Calculated properties

methyl-terminated amorphous SiO2 with residual OH (2.8 Si-CH3 and 1.4 OH per nm²), a model of SiOCH, reaction O-H* + RuCpEt(CO)2 → O-Ru(C5H5)(CO)2* + C2H6 (RuCpEt(CO)2 = dicarbonyl(cyclopentadienyl)(ethyl)ruthenium), 1.45 nm² cell; ωB97M-V//r²SCAN+rVV10 (remark: r2SCAN+rVV10 missed its lab check on barriers; a lower path may exist; one patch of a glass that a learned potential made; the slab may have a lower form); activation energy from the adsorbed state: 1.52 eV; ETS relative to the separated reactants: 0.74 eV
H-terminated Si(110) (one H per surface Si atom), etch step (*Si)(*SiH)2SiH + HBr(g) → (*Si)(*SiH)2SiBr + H2(g) (HBr replacing H), 1.25 nm² cell; HSE06-D3(BJ)//r²SCAN+rVV10 with a CCSD(T) cluster correction (remark: r2SCAN+rVV10 missed its lab check on barriers); activation barrier relative to the adsorbed reactants: 1.48 eV; TS energy relative to isolated reactants: 1.35 eV; reverse barrier from the adsorbed products: 1.50 eV